r2SCAN+rVV10 predicts that the reaction BCl3(g) + H* → BCl2* + HCl(g) (exchange with a surface group; the two bonds swap partners) at a surface Ge atom on H/Ge(111) (1.25 nm² supercell) has a d(B–Ge) at the TS (bond formed) of 2.26 Å, a d(Cl–H) at the TS (bond formed) of 1.61 Å, a d(Ge–H) at the TS (bond cleaved) of 1.94 Å, a d(B–Cl) at the TS (bond cleaved) of 2.38 Å and a lower limit of the transition-state imaginary frequency of 639 cm-1.